Computed values

[r2SCAN meta-GGA] KTl3(SeO3)2 (space group #164): NN Se–O separation = 1.70 angstrom, NN K–O separation = 2.61 angstrom, NN Tl–O separation = 2.89 angstrom
[r2SCAN+rVV10] C7H5I2O2Re (space group C2/m): NN H–C separation = 1.08 angstrom, NN C–O separation = 1.15 angstrom, NN Re–C separation = 1.93 angstrom, NN Re–I separation = 2.79 angstrom